Calculated properties

Task: estimate the HSE06 result for an O vacancy with 2 N in place of 2 O beside it near the interface of amorphous Al2O3 on amorphous InGa3Zn2O8 (0.7 Å into the amorphous Al2O3 from interface 1) (remark: one site in one model; the defect moves or rebonds away from this site; a broken-symmetry spin state).
Answer: net spin polarization N↑ − N↓ in charge state +5 1 μB and peak single-atom spin from Hirshfeld population analysis, on N, in the +5 charge state 0.91 μB

Task: estimate the HSE06 result for F-decorated O vacancy near the interface of amorphous Al2O3 on amorphous SiO2 (in the amorphous Al2O3, 5.2 Å away from interface 1) (remark: one site in one model).
Answer: net spin polarization N↑ − N↓ in charge state 0 1 μB, nearest-neighbor distance of the F atom, to Al, charge state 0 1.862 Å, IAO charge on the fluorine atom (q = 0) -0.49 e and peak single-atom spin from Hirshfeld population analysis, on Al, in the 0 charge state 0.27 μB

Q: What does HSE06 give for a Ga vacancy near the interface of pseudomorphic Al0.5Ga0.5N on GaN(0001) (6.2 Å into the GaN from interface 1, the Ga face, (0001), of GaN against Al0.5Ga0.5N, at a site bonded to 4 N) (remark: one site in one model; the defect moves or rebonds away from this site)?
A: The net spin polarization N↑ − N↓ in charge state +2 is 1 μB, the d_min(N–N) across the vacancy, q = +2 is 1.43 Å and the peak single-atom spin from Hirshfeld population analysis, on N, in the +2 charge state is 0.43 μB.

Q: What does HSE06+D3(BJ) give for H_i near the a-Al2O3/1L-WSe2 interface (0.4 Å from interface 2 on the monolayer WSe2 side, q = +1: bonded to 1 O, q = -1: bonded to 1 Al) (remark: one site in one model)?
A: The net spin polarization N↑ − N↓ in charge state -1 is 0.00 μB, the nearest-neighbor distance of the H atom, to Al, charge state -1 is 1.579 Å and the IAO charge on the hydrogen atom (q = -1) is -0.29 e.

Task: estimate the HSE06 result for Ga_i near the a-Al2O3/a-InGaZn4O7 interface (located 1.0 Å inside the amorphous InGaZn4O7 layer from interface 1, coordinated by 5 O at charge +3 and by 3 O + 1 Zn at charge +1) (remark: one site in one model; the defect moves or rebonds away from this site).
Answer: net spin polarization N↑ − N↓ in charge state +3 0.00 μB, nearest-neighbor distance of the Ga atom, to O, charge state +3 1.827 Å and IAO charge on the gallium atom (q = +3) 1.12 e

Q: What does HSE06 give for Si on Hf's site near the interface of HfO2/SiO2 on Si(001) (depth 4.5 Å into a-HfO2 from the second SiO2–HfO2 interface (interface 3), bonded to 7 O) (remark: one site in one model)?
A: The net spin polarization N↑ − N↓ in charge state 0 is 0.00 μB, the nearest-neighbor distance of the Si atom, to O, charge state 0 is 1.589 Å and the IAO charge on the silicon atom (q = 0) is 1.71 e.

Q: What does HSE06 give for the Ga_Al defect near the Al2O3-on-GaN(0001) interface (4.8 Å into amorphous Al2O3 from interface 1 (Ga face, (0001), of GaN), site bonded to 4 O) (remark: one site in one model)?
A: The net spin polarization N↑ − N↓ in charge state 0 is 0.00 μB, the nearest-neighbor distance of the Ga atom, to O, charge state 0 is 1.813 Å and the IAO charge on the gallium atom (q = 0) is 1.20 e.

Task: estimate the HSE06 result for Zn on Hf's site near the interface of amorphous HfO2 on amorphous In3GaZn2O8 (1.7 Å into the amorphous HfO2 from interface 2, at a site bonded to 6 O) (remark: one site in one model).
Answer: net spin polarization N↑ − N↓ in charge state +2 0.00 μB, nearest-neighbor distance of the Zn atom, to O, charge state +2 1.919 Å and IAO charge on the zinc atom (q = +2) 1.52 e

Q: What does HSE06 give for Ga vacancy near the pseudomorphic Al0.25Ga0.75N/GaN(0001) interface (interface 1 (Ga-polar (0001) GaN vs Al0.25Ga0.75N), 4.2 Å into Al0.25Ga0.75N, 4 N nearest neighbours) (remark: one site in one model)?
A: The net spin polarization N↑ − N↓ in charge state -2 is 1 μB, the d_min(N–N) across the vacancy, q = -2 is 3.51 Å and the peak single-atom spin from Hirshfeld population analysis, on N, in the -2 charge state is 0.74 μB.

Task: estimate the HSE06 result for H-decorated O vacancy near the interface of amorphous Hf0.5Zr0.5O2 on amorphous SiO2 (in the amorphous Hf0.5Zr0.5O2, 1.2 Å away from interface 1) (remark: one site in one model).
Answer: net spin polarization N↑ − N↓ in charge state +1 0.00 μB, nearest-neighbor distance of the H atom, to Hf, charge state +1 2.023 Å and IAO charge on the hydrogen atom (q = +1) -0.33 e

Q: What does HSE06 give for B on Si's site with added H near the interface of pseudomorphic Si0.75Ge0.25 on Si(001) (Si0.75Ge0.25 side of interface 1, d = 3.4 Å) (remark: one site in one model)?
A: The net spin polarization N↑ − N↓ in charge state 0 is 0.00 μB.

Q: What does HSE06 give for a near-interface Si dangling bond (three N neighbours) with an extra F, Si3N4 on polar-face GaN (a-Si3N4/GaN(000-1) N-face, interface 2, 5.1 Å into the a-Si3N4) (remark: one site in one model)?
A: The net spin polarization N↑ − N↓ in charge state 0 is 0.00 μB, the nearest-neighbor distance of the F atom, to Si, charge state 0 is 1.580 Å and the IAO charge on the fluorine atom (q = 0) is -0.52 e.

Task: estimate the HSE06 result for interstitial C close to the interfaces between SiO2 and both polar basal faces of 4H-SiC (model 3) (1.5 Å into the 4H-SiC from interface 1, the Si face, (0001), of 4H-SiC against SiO2, bonded to 2 C + 1 Si at charge +2, bonded to 1 C + 3 Si at charge -2) (remark: one site in one model; its depth differs with its charge).
Answer: net spin polarization N↑ − N↓ in charge state -2 0.00 μB, shortest interatomic distance from the C atom to a bonded neighbor, C, charge state -2 1.558 Å and IAO charge on the carbon atom (q = -2) -0.92 e

Q: What does HSE06 give for an O monovacancy close to the am-SiO2/beta-Ga2O3(010) heterointerface (z = 1.5 Å into a-SiO2 (z = 0 at interface 1), bonding neighbors: 2 Si) (remark: one site in one model)?
A: The net spin polarization N↑ − N↓ in charge state 0 is 0.00 μB and the d_min(Si–Si) across the vacancy, q = 0 is 2.48 Å.

Task: estimate the HSE06 result for an O vacancy with added F near the interface of monoclinic HfO2(001) on amorphous SiO2 (0.8 Å into the monoclinic HfO2 from interface 2) (remark: one site in one model).
Answer: net spin polarization N↑ − N↓ in charge state -1 0.00 μB, nearest-neighbor distance of the F atom, to Hf, charge state -1 2.021 Å and IAO charge on the fluorine atom (q = -1) -0.47 e

Q: What does HSE06 give for O_i near the a-HfO2/a-InGa3Zn2O8 interface (0.4 Å into the amorphous InGa3Zn2O8 from interface 2, bonded to 1 Ga + 1 Hf + 1 O at charge 0, bonded to 1 Ga + 2 Hf + 1 Zn at charge -2) (remark: one site in one model)?
A: The net spin polarization N↑ − N↓ in charge state 0 is 0.00 μB, the shortest interatomic distance from the O atom to a bonded neighbor, O, charge state 0 is 1.457 Å and the IAO charge on the oxygen atom (q = 0) is -0.38 e.

Q: What does r2SCAN give for one Ca atom inserted into a silicon-rich a-SiN:H network containing 13% hydrogen (0 charge state, average over supercells) (remark: the glass is a bond-switching model; charge or spin leaves the guest in some cells)?
A: The total magnetisation at the diffusion saddle point is 0.0 μB, the nearest-neighbor distance of Ca at the transition state of migration is 2.34 Å and the strain energy of the amorphous host at the migration saddle point is 4.08 eV.

Q: What does r2SCAN+rVV10 give for one C atom on free-standing monolayer h-BN with a four-atom hole (one N and its three neighbours) whose 6 rim atoms each carry one H (where it lands) (remark: bonds of the sheet break open)?
A: The net spin moment is 0.00 μB.

Q: What does HSE06 give for an O vacancy with added H near the interface of amorphous HfO2 on amorphous Al2O3 (1.9 Å into the amorphous HfO2 from interface 1) (remark: one site in one model)?
A: The net spin polarization N↑ − N↓ in charge state 0 is 1 μB, the nearest-neighbor distance of the H atom, to Hf, charge state 0 is 2.045 Å, the IAO charge on the hydrogen atom (q = 0) is -0.34 e and the peak single-atom spin from Hirshfeld population analysis, on Hf, in the 0 charge state is 0.35 μB.

Task: estimate the HSE06 result for H_i near the interfaces of Hf0.5Zr0.5O2 with a SiO2 interlayer on Si(001) (0.7 Å deep in amorphous SiO2, measured from interface 2, its first interface with Hf0.5Zr0.5O2, bonded to 1 O when charged +1, to 1 Hf when charged -1) (remark: one site in one model; the H stays a proton, with its electrons on the stack's own atoms).
Answer: net spin polarization N↑ − N↓ in charge state 0 1 μB, nearest-neighbor distance of the H atom, to O, charge state 0 0.995 Å, IAO charge on the hydrogen atom (q = 0) 0.34 e and peak single-atom spin from Hirshfeld population analysis, on Si, in the 0 charge state 0.47 μB

Q: What does HSE06 give for substitutional N on the Si site near the Si(001) surface covered with SiO2 (Si side of interface 2, 1.5 Å in, 2×O + 2×Si bonding) (remark: one site in one model)?
A: The net spin polarization N↑ − N↓ in charge state -2 is 1 μB, the nearest-neighbor distance of the N atom, to Si, charge state -2 is 1.636 Å, the IAO charge on the nitrogen atom (q = -2) is -1.08 e and the peak single-atom spin from Hirshfeld population analysis, on Si, in the -2 charge state is 0.45 μB.

Task: estimate the HSE06 result for substitutional Zn on an Al site near the amorphous Al2O3/amorphous In3GaZn2O8 interface (z = 0.3 Å into a-In3GaZn2O8 (z = 0 at interface 1), bonding neighbors: 5 O) (remark: one site in one model).
Answer: net spin polarization N↑ − N↓ in charge state -1 0.00 μB, nearest-neighbor distance of the Zn atom, to O, charge state -1 1.896 Å and IAO charge on the zinc atom (q = -1) 1.53 e

Q: What does HSE06 give for O interstitial (O_i) near the interface, o-Hf0.5Zr0.5O2(100) on a-Al2O3 (4.7 Å into the orthorhombic Hf0.5Zr0.5O2 from interface 2, bonded to 1 Hf + 2 Zr at charge 0, bonded to 2 Hf + 2 Zr at charge -2) (remark: one site in one model; the defect moves or rebonds away from this site; its depth differs with its charge)?
A: The net spin polarization N↑ − N↓ in charge state -1 is 1 μB, the nearest-neighbor distance of the O atom, to Zr, charge state -1 is 2.146 Å, the IAO charge on the oxygen atom (q = -1) is -0.80 e and the peak single-atom spin from Hirshfeld population analysis, on O, in the -1 charge state is 0.51 μB.

Q: What does HSE06 give for substitutional P on the Si site near the Si(001) surface covered with Si4O5N2 (z = 1.6 Å into a-Si4O5N2 (z = 0 at interface 2), bonding neighbors: 1 N, 3 O) (remark: one site in one model)?
A: The net spin polarization N↑ − N↓ in charge state +1 is 0.00 μB, the nearest-neighbor distance of the P atom, to O, charge state +1 is 1.516 Å and the IAO charge on the phosphorus atom (q = +1) is 2.15 e.

Task: estimate the HSE06 result for an H interstitial near the Al2SiO5/GaN(0001) interface (a-Al2SiO5 on Ga-face GaN(0001), interface 1, 1.8 Å into the a-Al2SiO5, 1 O neighbours for q = +1, 1 Si for q = -1) (remark: one site in one model; the H stays a proton, with its electrons on the stack's own atoms).
Answer: net spin polarization N↑ − N↓ in charge state 0 1 μB, nearest-neighbor distance of the H atom, to O, charge state 0 0.970 Å, IAO charge on the hydrogen atom (q = 0) 0.39 e and peak single-atom spin from Hirshfeld population analysis, on Ga, in the 0 charge state 0.39 μB

Q: What does HSE06 give for an extra carbon atom in an interstitial position near the Al2O3/SiC(0001) boundary (4H polytype) (3.6 Å into the 4H-SiC from interface 2, the C face, (000-1), of 4H-SiC against Al2O3, bonded to 1 C + 3 Si at charge +2, bonded to 1 C + 3 Si at charge -2) (remark: one site in one model)?
A: The net spin polarization N↑ − N↓ in charge state +2 is 0.00 μB, the shortest interatomic distance from the C atom to a bonded neighbor, C, charge state +2 is 1.283 Å and the IAO charge on the carbon atom (q = +2) is -0.58 e.

Q: What does HSE06 give for an H interstitial near the Al2O3/Al0.25Ga0.75N(0001) interface (a-Al2O3 on Ga-face Al0.25Ga0.75N(0001), interface 1, 4.8 Å into the a-Al2O3, 1 O neighbours for q = +1, 1 Al for q = -1) (remark: one site in one model; the H stays a proton, with its electrons on the stack's own atoms)?
A: The net spin polarization N↑ − N↓ in charge state 0 is 1 μB, the nearest-neighbor distance of the H atom, to O, charge state 0 is 0.967 Å, the IAO charge on the hydrogen atom (q = 0) is 0.37 e and the peak single-atom spin from Hirshfeld population analysis, on Al, in the 0 charge state is 0.26 μB.

Q: What does HSE06-D3(BJ) on r2SCAN+rVV10 geometries give for the Si-graphene system (single atom, defect-free sheet, no substrate) (at the point of landing)?
A: The net spin moment is 2 μB.

Q: What does HSE06 give for O_i near the a-HfO2/a-InGaZnO4 interface (5.5 Å from interface 2 in a-HfO2, coordinated by 2 Hf and 1 O in the +2 charge state and by 3 Hf in the -2 charge state) (remark: one site in one model; its depth differs with its charge)?
A: The net spin polarization N↑ − N↓ in charge state +1 is 1 μB, the shortest interatomic distance from the O atom to a bonded neighbor, O, charge state +1 is 1.312 Å, the IAO charge on the oxygen atom (q = +1) is -0.17 e and the peak single-atom spin from Hirshfeld population analysis, on O, in the +1 charge state is 0.51 μB.

Task: estimate the HSE06 result for a V_As–O complex near the interface of Al2O3 with Ga-terminated GaAs(001) (1.7 Å into the GaAs from interface 1, its upper cation-terminated (001) face against Al2O3) (remark: one site in one model).
Answer: net spin polarization N↑ − N↓ in charge state 0 1 μB, nearest-neighbor distance of the O atom, to Ga, charge state 0 1.981 Å, IAO charge on the oxygen atom (q = 0) -0.73 e and peak single-atom spin from Hirshfeld population analysis, on Ga, in the 0 charge state 0.48 μB

Q: What does HSE06 give for interstitial H near the interface of HfO2 on Ge(001) (2.3 Å into the Ge from interface 2, the lower (001) face of Ge against HfO2, bonded to 2 Ge at charge +1, bonded to 1 Ge at charge -1) (remark: one site in one model)?
A: The net spin polarization N↑ − N↓ in charge state 0 is 1 μB, the nearest-neighbor distance of the H atom, to Ge, charge state 0 is 1.693 Å, the IAO charge on the hydrogen atom (q = 0) is -0.06 e and the peak single-atom spin from Hirshfeld population analysis, on Ge, in the 0 charge state is 0.26 μB.

Task: estimate the HSE06 result for an O vacancy with Mg in place of Hf beside it near the interface of amorphous HfO2 on amorphous In2O3 (0.6 Å into the amorphous In2O3 from interface 1) (remark: one site in one model).
Answer: net spin polarization N↑ − N↓ in charge state +1 1 μB and peak single-atom spin from Hirshfeld population analysis, on O, in the +1 charge state 0.58 μB